Computed values

crystal	space group	case	method	work function Φ [eV]
ordered W₀.₅Mo₀.₅Te₂	Pm, No. 6	freestanding sheet, 2-layer slab	DFT (PBE)	4.40